According to HSE06 hybrid DFT, Fe on Ga's site next to interstitial Be in wurtzite GaN (P63mc) (charge +2, spin 5/2, about Cs symmetry, nucleus: Ga with 4 N at 1.93 to 1.95 Å, 3.2 Å from the atom with the most spin) (remark: the isotropic part lacks core polarization) has an isotropic ⁶⁹Ga hyperfine coupling a of 6.59 MHz and an axial ⁶⁹Ga hyperfine coupling b (A∥ = a + 2b) of 1.22 MHz.